InGaZnO<sub>4</sub> (amorphous, quench rate = 270 K/ps), O atom (bonded to 1 In and 2 Ga; 2.69 Å from the defect) at an O vacancy holding two H (charge +2; as one H on metal and a hydroxyl; the missing O was bonded to 1 In, 1 Ga and 2 Zn; nearest metals Ga at 1.8 Å, In at 2.1 Å, Zn at 2.4 Å, Zn at 2.5 Å and In at 3.5 Å)
functional: LAK on r2SCAN geometries
remark: such values missed their lab check; a learned potential made the glass
¹⁷O QCC (C_Q): 5.47 MHz

amorphous indium gallium zinc oxide with an atomic ratio of In:Ga:Zn = 1:1:2, O atom (neighbours Ga at 1.88 Å (which has 5 O), In at 2.04 Å (5 O), In at 2.18 Å (4 O); 3.87 Å from the defect) at an O vacancy holding one H (charge -1; as H on metal; the missing O was bonded to 1 In, 1 Ga and 2 Zn; nearest metals In at 1.7 Å, In at 2.1 Å, Zn at 2.2 Å, Ga at 2.7 Å and Zn at 3.2 Å)
functional: HSE06 on r2SCAN geometries
remark: such values missed their lab check; a learned potential made the glass; metals trap two of the electrons, and in HSE06 such forms are almost never as stable as charge +1; includes a lasting rearrangement of the glass
¹⁷O QCC (C_Q): 3.69 MHz
EFG asymmetry parameter η: 0.55

amorphous Ga-Zn oxide (Ga:Zn = 1:1), O atom (neighbours Ga at 1.90 Å (which has 3 O), Ga at 1.90 Å (5 O), Ga at 1.91 Å (4 O); H at 2.21 Å; 1.67 Å from the defect) at an O vacancy holding one H (charge -1; as H on metal; the missing O was bonded to 3 Ga; nearest metals Ga at 1.8 Å, Ga at 1.9 Å, Ga at 2.3 Å, Zn at 3.1 Å and Zn at 3.2 Å)
functional: r²SCAN
remark: such values missed their lab check; a learned potential made the glass; metals trap two of the electrons, and in HSE06 such forms are almost never as stable as charge +1
¹⁷O QCC (C_Q): 4.49 MHz
EFG asymmetry parameter η: 0.80

amorphous indium gallium zinc oxide with an atomic ratio of In:Ga:Zn = 2:1:1, O atom (of a hydroxyl; neighbours In at 2.17 Å (which has 6 O), In at 2.25 Å (6 O), In at 2.29 Å (6 O); H at 0.967 Å; 0.97 Å from the defect) at interstitial H (charge +1; as a hydroxyl; nearest metals In at 2.7 Å, In at 2.7 Å, In at 2.8 Å, In at 3.2 Å and Ga at 3.4 Å)
functional: HSE06 on r2SCAN geometries
remark: such values missed their lab check; a learned potential made the glass
¹⁷O QCC (C_Q): -6.65 MHz
EFG asymmetry parameter η: 0.49

amorphous In-Ga oxide (In:Ga = 1:1), O atom (of a hydroxyl; neighbours Ga at 1.90 Å (which has 4 O), In at 2.28 Å (6 O), In at 2.56 Å (7 O); H at 0.979 Å; 0.98 Å from the defect) at interstitial H (charge +1; as a hydroxyl; nearest metals Ga at 2.4 Å, In at 2.7 Å, Ga at 3.0 Å, Ga at 3.0 Å and In at 3.1 Å)
functional: HSE06 on r2SCAN geometries
remark: such values missed their lab check; a learned potential made the glass; the sign means little, as η is near 1
¹⁷O QCC (C_Q): 6.06 MHz
EFG asymmetry parameter η: 0.97

a-InGaO (In:Ga = 3:1), O atom (bonded to 2 In and 1 Ga; 3.98 Å from the defect) at an O vacancy holding one H (charge +1; as H on metal; the missing O was bonded to 1 In and 2 Ga; nearest metals Ga at 2.1 Å, In at 2.3 Å, Ga at 2.7 Å, Ga at 3.3 Å and In at 3.5 Å)
functional: r²SCAN
remark: such values missed their lab check; a learned potential made the glass; the sign means little, as η is near 1
¹⁷O QCC (C_Q): -4.49 MHz
EFG asymmetry parameter η: 0.90

amorphous In-Ga-Zn oxide (In:Ga:Zn = 1:3:6), O atom (bonded to 1 In and 2 Ga; 2.17 Å from the defect) at interstitial H (charge +1; as a hydroxyl; nearest metals Ga at 2.4 Å, Zn at 2.4 Å, Ga at 2.6 Å, In at 2.9 Å and Ga at 3.1 Å)
functional: r²SCAN
remark: such values missed their lab check; a learned potential made the glass
¹⁷O QCC (C_Q): 4.17 MHz
EFG asymmetry parameter η: 0.43

amorphous indium gallium zinc oxide with an atomic ratio of In:Ga:Zn = 1:2:1, O atom (bonded to 2 In and 1 Ga; 3.80 Å from the defect) at an O vacancy holding one H (charge -1; as H on metal; the missing O was bonded to 1 In, 2 Ga and 1 Zn; nearest metals Ga at 1.8 Å, In at 2.0 Å, In at 2.2 Å, Zn at 2.5 Å and In at 3.2 Å)
functional: LAK on r2SCAN geometries
remark: such values missed their lab check; a learned potential made the glass; the structure isn't a minimum in HSE06; metals trap two of the electrons, and in HSE06 such forms are almost never as stable as charge +1
¹⁷O QCC (C_Q): 3.92 MHz

amorphous In-Zn oxide (In:Zn = 1:3), O atom (bonded to 2 In and 2 Zn; 3.25 Å from the defect) at an O vacancy holding one H (charge +1; as H on metal; the missing O was bonded to 1 In and 3 Zn; nearest metals Zn at 1.9 Å, Zn at 2.0 Å, In at 2.3 Å, Zn at 2.4 Å and Zn at 3.1 Å)
functional: LAK on r2SCAN geometries
remark: such values missed their lab check; a learned potential made the glass; the sign means little, as η is near 1
¹⁷O QCC (C_Q): 1.39 MHz